compound  space group  case  functional  remark  result
BaLaAu2Sn2  P-3m1  (11-20) surface, 9.6 Å film  vdW-DF-C09  doubtful: it includes the strain energy of another functional's geometry  surface energy 1.08 J/m2
In2PAs  P-6m2  (11-20) surface, 3.9 Å film  MS-B86bl  doubtful  density of states within about 0.2 eV of the Fermi level 0.341 states/eV per atom
rhombohedral NiCu<sub>2</sub>Al  R3m, No. 160  (11-20)-oriented surface, d<sub>slab</sub> = 7.9 Å  DFT-PBEsol  -  density of states within about 0.2 eV of the Fermi level 0.529 states/eV per atom
monoclinic Ba<sub>3</sub>PdPt<sub>2</sub>Mn<sub>3</sub>Ga<sub>3</sub>  Cm, No. 8  -  DFT-HSE06  doubtful: it includes the strain energy of another functional's geometry  formation energy -0.59 eV/atom
ZrVTe<sub>4</sub>  -  Va<sub>Zr</sub><sup>0</sup> in a sheet, 36 atoms per supercell  DFT-r2SCAN  -  height between the outermost atoms 3.631 Å; mean outward shift of the defect site's first shell of neighbours -0.187 Å; largest shift of a host atom 0.430 Å
tetragonal Ir<sub>5</sub>Rh<sub>3</sub>  P4/mmm, No. 123  -  PET-MAD-S 1.6 (machine-learned potential)  -  formation energy -0.01 eV/atom
tetragonal Mg<sub>2</sub>CdHgTe<sub>4</sub>  I-4, No. 82  Bi<sub>Te</sub>, 1 out of 16  DFT-PBEsol  -  theoretical gap between filled and empty levels 0.000 eV
hexagonal Ca<sub>2</sub>VIr<sub>3</sub>  P6<sub>3</sub>/mmc, No. 194  -  DFT-r2SCAN  -  volume 17.5 Å³/atom